Simulation summary

Task: estimate the r²SCAN-D4//ωB97X-D3(BJ) result for gas-phase negative ion formation via e⁻ + WCl$_6$ → WCl$_5$⁻ + Cl (remark: not checked against measurements).
Answer: thermodynamic threshold energy at 0 K -0.67 eV

Task: estimate the r²SCAN-D4//ωB97X-D3(BJ) result for the gas-phase dissociative ionization e⁻ + SeMe(SH) → Se(SH) + CH3⁺ + 2 e⁻ (remark: not checked against measurements).
Answer: thermodynamic threshold energy at 0 K 12.29 eV

Q: What does PBE0-D3(BJ)//ωB97X-D3(BJ) give for the gas-phase dissociative electron attachment e⁻ + MoO2Cl2(NMe3) → MoO2Cl(NMe3) + Cl⁻ (remark: not checked against measurements)?
A: The thermodynamic threshold energy at 0 K is -0.23 eV.

Task: estimate the ωB97M-V//ωB97X-D3(BJ) result for the gas-phase dissociative electron attachment e⁻ + SiMe(SiH3) → Si(SiH3) + CH3⁻ (remark: not checked against measurements).
Answer: thermodynamic threshold energy at 0 K 3.07 eV

Task: estimate the PBE0-D3(BJ)//ωB97X-D3(BJ) result for the gas-phase dissociative ionization e⁻ + SnH2(tBu) → SnH2⁺ (as loosely held pieces) + tBu + 2 e⁻ (remark: not checked against measurements).
Answer: thermodynamic threshold energy at 0 K 9.04 eV

Q: What does B2GP-PLYP-D3(BJ)//ωB97X-D3(BJ) give for the gas-phase electron-impact dissociative ionization IrCl(OH) + e⁻ → Cl⁺ + Ir(OH) + 2e⁻ (remark: not checked against measurements)?
A: The thermodynamic threshold energy at 0 K is 16.84 eV.

Q: What does r²SCAN-D4//ωB97X-D3(BJ) give for the gas-phase dissociative ionization e⁻ + Ni(MeCp)(allyl) → Ni(allyl) + MeCp⁺ + 2 e⁻ (remark: not checked against measurements; a ground state's spin is unsure)?
A: The thermodynamic threshold energy at 0 K is 11.98 eV.

Q: What does r²SCAN-D4//ωB97X-D3(BJ) give for the gas-phase dissociative electron attachment e⁻ + SnCl(OH)2 → SnCl(OH)⁻ + OH (remark: not checked against measurements)?
A: The thermodynamic threshold energy at 0 K is 0.75 eV.

Task: estimate the CCSD(T)//ωB97X-D3(BJ) result for the fragmentation of an isolated GeCl$_2$(OH) molecule into GeCl$_2$⁻ and OH upon electron attachment (remark: not checked against measurements).
Answer: thermodynamic threshold energy at 0 K 0.79 eV

Q: What does B2GP-PLYP-D3(BJ)//ωB97X-D3(BJ) give for the gas-phase dissociative ionization e⁻ + GeF4(PMe3) → GeF4⁺ + PMe3 + 2 e⁻ (remark: not checked against measurements)?
A: The thermodynamic threshold energy at 0 K is 15.81 eV.

Q: What does r²SCAN-D4//ωB97X-D3(BJ) give for the gas-phase dissociative electron attachment e⁻ + W(NH2) → W + NH2⁻ (remark: not checked against measurements; includes a large, rough spin-orbit shift; a ground state's spin is unsure)?
A: The thermodynamic threshold energy at 0 K is 2.78 eV.

Task: estimate the r²SCAN-D4//ωB97X-D3(BJ) result for the gas-phase dissociative ionization e⁻ + SiH(NEt2) → SiH⁺ + NEt2 + 2 e⁻ (remark: not checked against measurements).
Answer: thermodynamic threshold energy at 0 K 12.01 eV

Task: estimate the r²SCAN-D4//ωB97X-D3(BJ) result for VBr$_3$⁺ formation from gas-phase VBr$_4$ (e⁻ + VBr$_4$ → VBr$_3$⁺ + Br + 2e⁻) (remark: not checked against measurements).
Answer: thermodynamic threshold energy at 0 K 11.39 eV

Task: estimate the PBE0-D3(BJ)//ωB97X-D3(BJ) result for the gas-phase dissociative ionization e⁻ + MoO(Me-amd) → MoO + Me-amd⁺ (rearranged) + 2 e⁻ (Me-amd: N,N'-dimethylacetamidinato) (remark: not checked against measurements).
Answer: thermodynamic threshold energy at 0 K 12.68 eV

Q: What does r²SCAN-D4//ωB97X-D3(BJ) give for the formation of the PO⁺/I⁻ ion pair in electron collisions with free POI molecules (remark: not checked against measurements)?
A: The thermodynamic threshold energy at 0 K is 8.08 eV.

Q: What does B2GP-PLYP-D3(BJ)//ωB97X-D3(BJ) give for the gas-phase dissociative electron attachment e⁻ + Ir(MeCp)(C4H6) → Ir(MeCp)⁻ + 1,3-C4H6 (ligand: butadiene) (remark: not checked against measurements)?
A: The thermodynamic threshold energy at 0 K is 3.96 eV.